First-principles data

Q: What does r2SCAN with HSE06 band edges give for the ruthenium interstitial in TiZrPb<sub>2</sub>O<sub>6</sub> (#160) (remark: further charges may be stable)?
A: The E<sub>ZPL</sub> (hole capture, initial charge +1) is 2.11 eV, the reorganisation energy λ for hole capture by a centre of charge +1 is 0.57 eV, the mean phonon energy of the q → q + 1 hole-capture transition with q = +1 is 47 meV, the HR factor S, lower limit (h⁺ capture, charge state +1) is 12.0, the classical activation barrier to radiationless hole capture at a centre of charge +1 is 1.05 eV and the emission peak energy for radiative hole capture in charge state +1 is 1.55 eV.

Q: What does r2SCAN+rVV10 with HSE06 band edges give for the hydrogen interstitial in orthorhombic SiP<sub>2</sub> (#55)?
A: The E<sub>ZPL</sub> (hole capture, initial charge -1) is 1.29 eV, the reorganisation energy λ for hole capture by a centre of charge -1 is 0.28 eV, the mean phonon energy of the q → q + 1 hole-capture transition with q = -1 is 58 meV, the HR factor S, lower limit (h⁺ capture, charge state -1) is 4.7, the classical activation barrier to radiationless hole capture at a centre of charge -1 is 0.93 eV and the emission peak energy for radiative hole capture in charge state -1 is 1.01 eV.